- monoclinic Ag2Ga2SeSTe2 in No. 5, (001) in-plane biaxial strain of +0.5%: GGA-PBEsol lowest optical-branch frequency at the BZ center (negative for an imaginary mode) 27.87 cm⁻¹
- monoclinic HfTaPd10 in No. 12: GGA-PBEsol cell volume per atom 15.0 Å³ per atom
- tetragonal Pb3Hf2O7 in No. 139: HSE calculated density 10.12 g/cm3, mean nearest-neighbour (NN) spacing 2.187 Å, length of lattice vector a 4.129 Å, unit-cell parameter c 20.98 Å, average distance from the Pb site to the atoms in its nearest-neighbour shell 2.855 Å
- monoclinic HgScOSe in No. 12: DFT-LDA theoretical direct gap Eg,dir 1.264 eV
- trigonal TiNbCN in No. 164, keeping the TiMoCN lattice: GGA-PBEsol ρ(300 K) 39.6 μΩ·cm
- tetragonal V3Mo2Ru in No. 123: HSE density of states within about 0.2 eV of the Fermi energy 0.464 states/eV per atom
- tetragonal LuPd2Ag in No. 123: TM density of states within about 0.2 eV of the Fermi energy 0.447 states/eV per atom, avg. Fermi velocity vF 2.729 10⁵ m/s
- rhombohedral Mg2Zn5Se7 in No. 160: PET-OMat-S (machine-learned potential) (remark: without LO-TO splitting) ω_max(Γ) 320 cm⁻¹
- CuCoS2 in P21/m: GGA-PBEsol cell volume per atom 15.5 Å³ per atom
- Mo2Ru in I4/mmm: r²SCAN E_form 0.21 eV per atom
- cubic MnTiF6 in No. 225, +2% strain along the [111] axis, no transverse cell relaxation: GGA-PBEsol lowest optical-branch frequency at the BZ center (negative for an imaginary mode) 34.74 cm⁻¹
- tetragonal ScPt2Zn in No. 139, -2.25% strain along the [100] axis, no transverse cell relaxation: HISS theoretical Eg 0.00 eV